Compound & Space group & System & Method & Remark & Result \\
\hline
4H-SiC & - & Ba_C, 4H, C(h) site, charge state +2, 2 unpaired electrons, free-carrier scattering neglected, defect concentration 1×10²⁰ cm⁻³ & PBEsol (partly with r²SCAN force constants) + T-matrix and Boltzmann transport & the same calculation in r2SCAN missed its lab check on dopants that give free carriers; the defect's scattering is probably a little low; leaves out scattering by the defect's spin or reorientation; from a small supercell, whose images affect the defect strongly; sensitive to a small gap between the defect's levels & mean inverse phonon lifetime at 2 THz from defect-induced force-constant changes alone 0.99 ns⁻¹; mean inverse phonon lifetime at 3 THz from defect-induced force-constant changes alone 7.6 ns⁻¹; mean inverse phonon lifetime at 4 THz from defect-induced force-constant changes alone 62 ns⁻¹; mean inverse phonon lifetime at 6 THz from defect-induced force-constant changes alone 210 ns⁻¹; mean inverse phonon lifetime at 8 THz from defect-induced force-constant changes alone 160 ns⁻¹; mean inverse phonon lifetime at 12 THz from defect-induced force-constant changes alone 170 ns⁻¹ \\
wurtzite InN & P63mc & Ti on In's site, charge +1, no free-carrier scattering, 1e20 defects/cm³ & r²SCAN + T-matrix and Boltzmann transport & this method missed its lab check on dopants that give free carriers; the defect's scattering is probably a little low & mean inverse phonon lifetime at 0.5 THz from defect-induced force-constant changes alone 0.0031 ns⁻¹; mean inverse phonon lifetime at 1 THz from defect-induced force-constant changes alone 0.067 ns⁻¹; mean inverse phonon lifetime at 1.5 THz from defect-induced force-constant changes alone 0.50 ns⁻¹; mean inverse phonon lifetime at 2 THz from defect-induced force-constant changes alone 2.2 ns⁻¹; mean inverse phonon lifetime at 3 THz from defect-induced force-constant changes alone 23 ns⁻¹; mean inverse phonon lifetime at 4 THz from defect-induced force-constant changes alone 38 ns⁻¹ \\
monoclinic Ga2O3 & - & W_Ga, six-fold coordinated Ga site, charge +2, 1 unpaired spin, without free-carrier scattering, 1e20 cm⁻³ & PBEsol (partly with r²SCAN force constants) + T-matrix and Boltzmann transport & the same calculation in r2SCAN missed its lab check on dopants that give free carriers; the defect's scattering is probably a little low; leaves out scattering by the defect's spin or reorientation; the longest shear waves are probably too slow & mean inverse phonon lifetime at 1 THz from defect-induced force-constant changes alone 0.32 ns⁻¹ \\
alpha-BeO & - & As_O, charge state q = 0, spin S = 1/2, defect density 1×10²⁰ cm⁻³ & HSE06 (partly with r²SCAN force constants) + T-matrix and Boltzmann transport & the same calculation in r2SCAN missed its lab check; leaves out scattering by the defect's spin or reorientation; from a small supercell, whose images affect the defect strongly & mean inverse phonon lifetime at 3 THz from defect-induced force-constant changes alone 3.5 ns⁻¹; mean inverse phonon lifetime at 4 THz from defect-induced force-constant changes alone 14 ns⁻¹; mean inverse phonon lifetime at 6 THz from defect-induced force-constant changes alone 120 ns⁻¹; mean inverse phonon lifetime at 8 THz from defect-induced force-constant changes alone 200 ns⁻¹; mean inverse phonon lifetime at 12 THz from defect-induced force-constant changes alone 150 ns⁻¹; mean inverse phonon lifetime at 16 THz from defect-induced force-constant changes alone 150 ns⁻¹ \\
monoclinic ZrO2 & P21/c & H on O's site, threefold O site, charge -1, no free-carrier scattering, 1e20 defects/cm³ & r²SCAN + T-matrix and Boltzmann transport & this method missed its lab check on dopants that give free carriers; the defect's scattering is probably a little low; the change in the bonds probably reaches beyond the atoms calculated; the host's anharmonic force constants fit less well than usual; sensitive to a small gap between the defect's levels & mean inverse phonon lifetime at 1.5 THz from defect-induced force-constant changes alone 2.8 ns⁻¹; mean inverse phonon lifetime at 2 THz from defect-induced force-constant changes alone 11 ns⁻¹; mean inverse phonon lifetime at 3 THz from defect-induced force-constant changes alone 81 ns⁻¹; mean inverse phonon lifetime at 4 THz from defect-induced force-constant changes alone 99 ns⁻¹; mean inverse phonon lifetime at 6 THz from defect-induced force-constant changes alone 110 ns⁻¹; mean inverse phonon lifetime at 8 THz from defect-induced force-constant changes alone 120 ns⁻¹ \\
zinc-blende AlP & - & B_P, charge q = 0, 2S = 2, n_def = 1×10²⁰ cm⁻³ & r²SCAN + T-matrix and Boltzmann transport & this method missed its lab check; leaves out scattering by the defect's spin or reorientation; rough, as its electronic state depends on the k-points & mean inverse phonon lifetime at 1 THz from defect-induced force-constant changes alone 0.57 ns⁻¹; mean inverse phonon lifetime at 1.5 THz from defect-induced force-constant changes alone 4.6 ns⁻¹; mean inverse phonon lifetime at 2 THz from defect-induced force-constant changes alone 31 ns⁻¹; mean inverse phonon lifetime at 3 THz from defect-induced force-constant changes alone 130 ns⁻¹; mean inverse phonon lifetime at 4 THz from defect-induced force-constant changes alone 64 ns⁻¹; mean inverse phonon lifetime at 6 THz from defect-induced force-constant changes alone 58 ns⁻¹ \\
rutile SnO2 & P42/mnm & P_O, 1E20 defects/cm3 of charge +3, P shifted off its lattice site (interstitial-like, adjacent vacancy), phonon scattering by carriers not included & HSE06 (partly with r²SCAN force constants) + T-matrix and Boltzmann transport & the same calculation in r2SCAN missed its lab check on dopants that give free carriers; the defect's scattering is probably a little low & mean inverse phonon lifetime at 1.5 THz from defect-induced force-constant changes alone 21 ns⁻¹; mean inverse phonon lifetime at 2 THz from defect-induced force-constant changes alone 130 ns⁻¹; mean inverse phonon lifetime at 3 THz from defect-induced force-constant changes alone 200 ns⁻¹; mean inverse phonon lifetime at 4 THz from defect-induced force-constant changes alone 170 ns⁻¹; mean inverse phonon lifetime at 6 THz from defect-induced force-constant changes alone 180 ns⁻¹; mean inverse phonon lifetime at 8 THz from defect-induced force-constant changes alone 170 ns⁻¹ \\
2H-AlN & - & As_Al, defect charge -1, spin moment 1 μB, 1×10²⁰ defects per cm³, phonon-electron scattering not included & r²SCAN + T-matrix and Boltzmann transport & this method missed its lab check on dopants that give free carriers; the defect's scattering is probably a little low; leaves out scattering by the defect's spin or reorientation & mean inverse phonon lifetime at 2 THz from defect-induced force-constant changes alone 1.6 ns⁻¹; mean inverse phonon lifetime at 3 THz from defect-induced force-constant changes alone 14 ns⁻¹; mean inverse phonon lifetime at 4 THz from defect-induced force-constant changes alone 140 ns⁻¹; mean inverse phonon lifetime at 6 THz from defect-induced force-constant changes alone 150 ns⁻¹; mean inverse phonon lifetime at 8 THz from defect-induced force-constant changes alone 140 ns⁻¹; mean inverse phonon lifetime at 12 THz from defect-induced force-constant changes alone 150 ns⁻¹ \\